Computed values

Within r2SCAN+rVV10, cubic VRh<sub>3</sub>(110) deposited on cubic HfRu(110) is found to have a work of separation of 4.89 J/m², a shortest distance across of 2.58 Å and a contact potential of -0.16 eV.

orthorhombic BaAg<sub>2</sub>(011) deposited on orthorhombic GdGaO<sub>3</sub>(001) was studied in r2SCAN+rVV10 (remark: this method failed a lab check: work of separation), where its work of separation equals 1.25 J/m².

cubic Mo(111) deposited on trigonal CaCd<sub>2</sub>As<sub>2</sub>(0001) was studied in r2SCAN+rVV10 (remark: this method failed a lab check: work of separation), where its work of separation equals 2.90 J/m².

Within r2SCAN+rVV10, a stack of two ZrS<sub>3</sub> monolayers (remark: this method failed a lab check: work of separation) is found to have a work of separation of 0.321 J/m².

Fm-3m LaS(100) on Fm-3m CdO(100) was studied in r2SCAN+rVV10 (remark: this method failed a lab check: work of separation), where its work of separation equals 1.95 J/m².

tetragonal Ba<sub>2</sub>HfS<sub>4</sub>(001) deposited on tetragonal CaMoO<sub>4</sub>(101) was studied in r2SCAN+rVV10, where its work of separation equals 0.76 J/m², its shortest distance across equals 2.65 Å and its interface dipole equals 0.35 eV.

tetragonal Zr<sub>5</sub>Te<sub>4</sub>(110) deposited on trigonal Mg<sub>3</sub>Sb<sub>2</sub>(0001) was studied in r2SCAN+rVV10 (remark: this method failed a lab check: work of separation), where its work of separation equals 0.69 J/m².

orthorhombic SrGd<sub>2</sub>O<sub>4</sub>(001) deposited on tetragonal ZrO<sub>2</sub>(100) was studied in r2SCAN+rVV10, where its work of separation equals 2.09 J/m², its shortest distance across equals 2.09 Å and its interface dipole equals 0.00 eV.

hexagonal BN(0001) deposited on trigonal Tm<sub>2</sub>O<sub>2</sub>S(0001) was studied in r2SCAN+rVV10, where its work of separation equals 0.39 J/m², its shortest distance across equals 2.97 Å and its interface dipole equals -0.31 eV.

Within r2SCAN+rVV10, Re(0001) on top of Ta<sub>3</sub>N<sub>5</sub>(110) (remark: this method failed its lab check) is found to have a work of separation of 2.19 J/m², a work of adhesion (at most twice the metal's surface energy) of 2.19 J/m² and a contact angle of 109 degrees.

cubic Mg<sub>2</sub>Si(111) deposited on TiO<sub>2</sub>(112) [I4<sub>1</sub>/amd] was studied in r2SCAN+rVV10, where its work of separation equals 0.97 J/m², its shortest distance across equals 1.96 Å and its interface dipole equals -1.84 eV.

Within r2SCAN+rVV10, rhombohedral KHoS<sub>2</sub>(10-11) deposited on cubic Si(100) is found to have a work of separation of 1.05 J/m², a shortest distance across of 2.21 Å and an interface dipole of -2.15 eV.